* Mn₂S₃(101̄1) surface [R3̄, No. 148], terminated by a half-occupied layer of S, with a half-occupied layer of Mn, a half-occupied layer of S and S beneath: r²SCAN mean in-plane tensile surface stress 0.8 N/m
* Bi₂TmO₄Br(001) surface [P4/mmm, No. 123], terminated by a half-occupied layer of Br, with Bi beneath: r²SCAN (remark: 4f levels left out) mean in-plane tensile surface stress 0.4 N/m
* SnZnTb(101̄4) surface [P6₃/mmc, No. 194], Zn-terminated, with Sn beneath: r²SCAN mean in-plane tensile surface stress 1.2 N/m
* Zn4(P2S6)3 [C2/m], (111) surface, ending in half a plane of S over S (out of ZnS), Zn (out of ZnS), PS, half a plane of S and S: r2SCAN+rVV10 mean in-plane tensile surface stress 0.0 N/m
* Mn₂GeO₄(010) surface [Pbam, No. 55], O-terminated, with Mn beneath: r2SCAN+U mean in-plane tensile surface stress -0.2 N/m
* InNb₃(211) surface [Pm3̄n, No. 223], Nb-terminated, with NbIn beneath: r²SCAN mean in-plane tensile surface stress 1.6 N/m
* Sc₅Sb₃(011) surface [Pnma, No. 62], Sb-terminated, with Sc beneath: r²SCAN mean in-plane tensile surface stress 0.8 N/m
* GaIrRuY₂(010) surface [Imm2, No. 44], Y-terminated, with RuIrGa beneath: r²SCAN mean in-plane tensile surface stress 2.2 N/m
* FePd2 [I4/mmm], (001) surface, ending in Pd over Fe: r²SCAN mean in-plane tensile surface stress 1.3 N/m
* UBaO₄(001) surface [Pbcm, No. 57], terminated by a half-occupied layer of BaO, with O beneath: r²SCAN mean in-plane tensile surface stress -0.2 N/m
* Bi₂La₆Sb₃Se(001) surface [C2/m, No. 12], terminated by a half-occupied layer of Se, with La beneath: r2SCAN+rVV10 mean in-plane tensile surface stress -0.4 N/m
* La5P4Se [Immm], (001) surface, ending in half a plane of LaSe over P: r2SCAN+rVV10 mean in-plane tensile surface stress 0.6 N/m
* Ti2ZnGa3 [Cmmm], (010) surface, ending in Ga over Ti: r²SCAN mean in-plane tensile surface stress 2.8 N/m
* MgCa₂Ba₈(010) surface [C2/m, No. 12], MgCa2Ba8-terminated, with MgCa2Ba8 beneath: r²SCAN mean in-plane tensile surface stress 0.1 N/m
* Ga₂MgS₄(010) surface [C2/c, No. 15], Ga2MgS4-terminated, with 2 S beneath: r²SCAN mean in-plane tensile surface stress 0.3 N/m
* TaTiC₂(101̄4) surface [R3̄m, No. 166], TaTiC2-terminated, with TaTiC2 beneath: r²SCAN mean in-plane tensile surface stress 4.2 N/m
* HfP₂(100) surface [Pnma, No. 62], P-terminated, with P and Hf beneath: r²SCAN mean in-plane tensile surface stress 0.8 N/m
* RuTa₁₁(011) surface [Immm, No. 71], terminated by a half-occupied layer of Ru, with Ta beneath: r²SCAN mean in-plane tensile surface stress 2.3 N/m
* Th₃Si₂(100) surface [P4/mbm, No. 127], Th-terminated, with Si beneath: r²SCAN mean in-plane tensile surface stress 0.8 N/m
* ScBi₃S₆(112̄0) surface [R3̄, No. 148], Bi-terminated, with S beneath: r2SCAN+rVV10 mean in-plane tensile surface stress 0.4 N/m
* PtRhMg₂(111) surface [Fm3̄m, No. 225], terminated by a half-occupied layer of Rh, with Mg beneath: r²SCAN mean in-plane tensile surface stress 1.2 N/m
* ScAs₃S₆(101̄) surface [P2₁/m, No. 11], As-terminated, with S and S beneath: r2SCAN+rVV10 mean in-plane tensile surface stress 0.6 N/m
* α-WB(103) surface, W-terminated, with W and B beneath: r²SCAN mean in-plane tensile surface stress 4.1 N/m
* CmSi2 [I41/amd], (101) surface, ending in Cm over Si: r²SCAN mean in-plane tensile surface stress 0.2 N/m
* SrNi3Ge2 [P63/mmc], (0001) surface, ending in half a plane of Sr over Ge: r²SCAN mean in-plane tensile surface stress 0.9 N/m
* C₁₀H₈CoN₆O₄S₂(011) surface [P1̄, No. 2], terminated by a half-occupied layer of S, with a half-occupied layer of CN, a half-occupied layer of Co, a half-occupied layer of CN, a half-occupied layer of S and HO beneath: r2SCAN+rVV10 mean in-plane tensile surface stress 0.0 N/m
* Cr₄TaHf(110) surface [F4̄3m, No. 216], terminated by a half-occupied layer of Cr, with HfTaCr₂ beneath: r²SCAN mean in-plane tensile surface stress 3.1 N/m
* RhSb₂(100) surface [P2₁/c, No. 14], Sb-terminated, with Rh beneath: r²SCAN mean in-plane tensile surface stress 0.3 N/m
* Nb9MoO25 [C2], (100) surface, ending in O over Nb, O (out of NbO), half a plane of O, Nb (out of NbO), O, O and O: r2SCAN+U mean in-plane tensile surface stress 2.1 N/m
* IrInBa₂O₆(100) surface [C2/m, No. 12], terminated by BaO (out of Ba₂InIrO), with 2 O, BaInIr (out of Ba₂InIrO) and O beneath: r²SCAN mean in-plane tensile surface stress 0.6 N/m
* TiCu₄Te₄(101) surface [I4̄2m, No. 121], terminated by a half-occupied layer of Cu, with Te beneath: r²SCAN mean in-plane tensile surface stress -0.4 N/m
* W₂Ag₂O₇(011) surface [P1̄, No. 2], Ag-terminated, with O beneath: r²SCAN mean in-plane tensile surface stress -0.3 N/m